DFT results

## hexagonal Re (rhenium) (space group #194), Pt diffusion by exchange with a vacancy, substitutional on the Re site, paired with V_Re
r2SCAN results
QTAIM (Bader) net atomic charge of Pt at the saddle point: -0.72 e
Pt magnetic moment at the saddle point: 0 μB
relaxation volume ΔV_rel at the transition state: -1.7 Å^3
minimum Pt-Re distance at the transition state: 2.57 Å

## Pt-for-W substitution in amorphous W39Si23N38, avg. over sites
r2SCAN results
remark: a learned potential made the glass
Bader partial charge of platinum: -0.74 e
volume assigned to platinum by Bader partitioning of the charge density: 19.7 Å^3
m_Pt: 0 μB
minimum interatomic distance to Pt: 2.17 Å

## hexagonal TaN (tantalum(III) nitride) (space group #189), substitutional Pt on the Ta site, most stable of the symmetry-inequivalent sites
r2SCAN results
partial charge on platinum from Bader analysis: -0.34 e
Pt site moment, m(Pt): 0 μB
defect relaxation volume: 2.6 Å^3
shortest Pt-N interatomic distance: 2.00 Å

## one extra Pt atom in 7% F fluorosilicate glass (SiOF), charge state 0, averaged over the lowest-energy site in each cell
r2SCAN results
remark: the glass is a bond-switching model
Bader partial charge of platinum: -0.18 e
N↑ − N↓: 0.0 μB

## single interstitial Pt atom in a-Al2O3, charge state +4, averaged over the lowest-energy site in each cell
r2SCAN results
remark: a learned potential made the glass; charge or spin leaves the guest in some cells; an electronic state is unsure
Bader partial charge of platinum: 1.45 e
N↑ − N↓: 0.0 μB

## Pt on Nb's site in amorphous Ni60Nb40, mean over sites
r2SCAN results
remark: a learned potential made the glass
Bader partial charge of platinum: -1.11 e
volume assigned to platinum by Bader partitioning of the charge density: 20.0 Å^3
m_Pt: 0 μB
minimum interatomic distance to Pt: 2.62 Å

## orthorhombic Mo2C (molybdenum hemicarbide) (space group #60), Pt diffusion by exchange with a vacancy, replacing molybdenum, paired with a molybdenum vacancy, with a < c < b
r2SCAN results
Bader charge on Pt in the most stable configuration: -0.31 e
magnetic moment of the platinum atom in the minimum-energy configuration: 0 μB
ground-state relaxation volume: -4.3 Å^3
shortest Pt-C distance in the lowest-energy state: 2.08 Å

## trigonal V2N (divanadium nitride) (space group #162), Pt diffusion by exchange with a vacancy, on the V sublattice, in a pair with one V vacancy
r2SCAN results
QTAIM (Bader) net atomic charge of Pt at the saddle point: -0.74 e
Pt magnetic moment at the saddle point: 0.01 μB
relaxation volume ΔV_rel at the transition state: 4.2 Å^3
minimum Pt-N distance at the transition state: 2.12 Å
minimum Pt-V distance at the transition state: 2.60 Å

## Pt(111) (clean surface), surface Pt atom (bonded to 9 Pt, and to W of the adsorbate; 0.1 Å above the adsorbate-free surface's top heavy atom; Pt-Pt 2.71 to 2.93 Å, Pt-adsorbate W 2.65 Å; one of 2 alike) beside the adsorbed product of the step W(CO)5* → W(CO)4* + CO* (earlier: W(CO)6 dissociates at its bond to CO), at a coverage of 0.94/nm²
r2SCAN on r2SCAN+rVV10 geometries results
remark: the program warned about the relaxation's electronic state; the product may have lower forms
net Bader charge of the platinum atom in the ground state: -0.16 e
Pt Bader charge (core-hole state, incl. hole charge): -0.09 e
range (max − min) of Pt 4f7/2 shifts over like atoms in the initial-state approximation: 0.07 eV